Calculated properties

PET-OMAD-S (machine-learned potential) gives cubic LaHg<sub>3</sub> (Pm-3m) a Voigt–Reuss–Hill shear modulus of 14.36 GPa, a Hill Young's modulus E<sub>H</sub> of 39.18 GPa, a C<sub>11</sub> of 57.35 GPa, a C<sub>12</sub> of 43.34 GPa, a C<sub>44</sub> of 23.14 GPa and an isotropic Poisson ratio (VRH) of 0.364.

AM05 gives trigonal La<sub>2</sub>YAl<sub>3</sub>O<sub>9</sub> (P-3m1) (+1.6% [11-20] uniaxial strain, lateral dimensions fixed) a CBM effective mass of 0.52 m₀.

PET-OMat-S+D3(BJ) (machine-learned potential) gives monoclinic HgZn<sub>7</sub>Te<sub>8</sub> (Pm) ((010)-plane biaxial strain: -1.5%) an average volume per atom of 28.5 Å³/atom.

MACE-MPA-0 (machine-learned potential) gives orthorhombic BaPbZr<sub>2</sub>O<sub>6</sub> (Pmm2) (remark: without LO-TO splitting) a highest phonon wavenumber at q = 0 (without LO–TO splitting) of 690 cm^-1.

PBE+D3(BJ) predicts that monoclinic W<sub>4</sub>S<sub>5</sub>Te<sub>3</sub> (Pm) (at 2 GPa) (remark: doubtful: the gap is so narrow that the bands may be inverted) has a CBM effective mass of 0.43 m₀.

MACE-MPA-0 (machine-learned potential) gives monoclinic HfNb<sub>5</sub>N<sub>6</sub> (C2/m) (-2.4% strain applied along the [100] axis) a strain-induced change in total energy of 4.371 meV/atom and a uniaxial normal stress (compression negative) of -5.224 GPa.

DFT (PBE) gives orthorhombic MgZn<sub>2</sub>O<sub>3</sub> (Imm2) (+2% [010] uniaxial strain, lateral dimensions fixed) a mean nearest-neighbor separation of 2.005 Å, a d<sub>min</sub>(Mg–first shell) of 1.990 Å and a distance from Mg to its farthest first-shell neighbor of 2.005 Å.

HSE06@PBE predicts that trigonal GaAlN<sub>2</sub> (P3m1) has a computed energy gap of 3.93 eV.

PET-MAD-S 1.6+D3(BJ) (machine-learned potential) predicts that monoclinic W<sub>4</sub>S<sub>5</sub>Se<sub>3</sub> (Cm) (Cm site ordering, fraction of unlike pairs = 45%) has a total energy with respect to the Cm configuration with 35% unlike-atom pairs of -5.284 meV/atom.

SevenNet-l3i5 (machine-learned potential) gives Al3PAs2 (P3m1) (+1% biaxial strain in the (0001) plane) an average volume per atom of 22.8 Å³/atom.

DFT (PBE) predicts that hexagonal LaAgO<sub>2</sub> (P-6m2) ((0001)-plane biaxial strain: -4.5%) has an a-axis lattice constant of 4.013 Å, a lattice constant c of 4.970 Å, a density of 6.677 g/cm³, a mean nearest-neighbor separation of 2.317 Å, a d<sub>min</sub>(Ag–first shell) of 2.317 Å and a distance from Ag to its farthest first-shell neighbor of 2.485 Å.

GFN1-xTB (tight binding) gives 2H-WSSe (+2% biaxial strain parallel to (0001), zero out-of-plane strain) a directionally averaged hole effective mass (harmonic mean) of 0.646 m₀, a strain-induced change in total energy of 9.611 meV/atom and a mean in-plane stress σ<sub>∥</sub> (positive = tensile) of 4.147 GPa.